Computed values

According to r²SCAN, MgIn4SnS8 (R3m, #160) has a density of states at the Fermi energy including spin-orbit interaction of 0.20 per eV per atom.
According to r²SCAN, CaYRhPt (F-43m, #216) has a density of states at the Fermi energy including spin-orbit interaction of 0.36 per eV per atom and an atomisation energy per atom including spin-orbit effects of 4.98 eV atom⁻¹.